| compound | space group | case | functional | remark | E_f [eV] |
|---|---|---|---|---|---|
| Ca2Au4Ga3Sn | P-4m2, no. 115 | neutral calcium vacancy, pure-element reservoirs, 30-atom supercell | HSE06 hybrid DFT | doubtful: it includes the strain energy of another functional's geometry | 3.11 |
| Sn3Ge3Si | Cm, no. 8 | neutral tin vacancy (site 4 of 6), pure-element reservoirs, 42-atom supercell | r2SCAN meta-GGA | - | 1.64 |
| In2SnBr2I2 | P-1, no. 2 | neutral tin antisite on the indium site, pure-element reservoirs, 35-atom supercell | HSE06 hybrid DFT | doubtful: it includes the strain energy of another functional's geometry | 1.54 |
| TiPdGe | F-43m | neutral Ti-on-Ge antisite, 24-atom cell, from the pure elements | SCAN+rVV10 | doubtful: it includes the strain energy of another functional's geometry | 2.89 |
| Y6RuI10 | P-1 | neutral Ru-on-I antisite (site 2 of 5), 34-atom cell, from the pure elements | r2SCAN meta-GGA | - | 4.54 |
| ordered InTe0.5Se0.5 | R-3m, no. 166 | neutral tellurium vacancy, pure-element reservoirs, 28-atom supercell | SCAN+rVV10 | doubtful: it includes the strain energy of another functional's geometry | 1.19 |
| Ca3AsP2 | P-62m | neutral N interstitial, 36-atom cell, from the pure elements | r2SCAN meta-GGA | - | 0.31 |
| Ag2SbAlS4 | P1, no. 1 | neutral antimony vacancy, pure-element reservoirs, 32-atom supercell | DFT-LDA | doubtful: it includes the strain energy of another functional's geometry | 2.42 |
| ordered PbS0.4Se0.6 | C2/m, no. 12 | neutral copper interstitial, pure-element reservoirs, 30-atom supercell | r2SCAN meta-GGA | - | 1.59 |
| CdZn4Se4Te | Cm | neutral Li interstitial, 30-atom cell, from the pure elements | HSE06 hybrid DFT | doubtful: it includes the strain energy of another functional's geometry | 0.47 |
| Ga6PAs4Sb | Pm, no. 6 | neutral antimony antisite on the arsenic site (site 4 of 4), pure-element reservoirs, 24-atom supercell | HSE06 hybrid DFT | doubtful: it includes the strain energy of another functional's geometry | 0.80 |
| VPtGa | Cmcm, no. 63 | neutral platinum antisite on the gallium site, pure-element reservoirs, 24-atom supercell | PET-OMat-S (machine-learned potential) | - | -0.33 |
| YPt2Ni3 | P6/mmm, no. 191 | neutral nickel antisite on the platinum site, pure-element reservoirs, 36-atom supercell | PET-OMat-S (machine-learned potential) | - | 0.70 |
| La8Si5As | I-4, no. 82 | neutral lanthanum vacancy (site 2 of 2), pure-element reservoirs, 28-atom supercell | WC | doubtful: it includes the strain energy of another functional's geometry | 3.20 |
| Pt3Ag | P-6m2, no. 187 | neutral carbon interstitial, platinum-rich, 36 atoms/cell | PET-MAD-S 1.6 (machine-learned potential) | - | 1.47 |
| Cu4Zn3 | I4/mmm, no. 139 | neutral copper antisite on the zinc site (next to 10 Cu and 4 Zn), zinc-rich, 35 atoms/cell | rMS-RPBEl | doubtful: it includes the strain energy of another functional's geometry | 0.40 |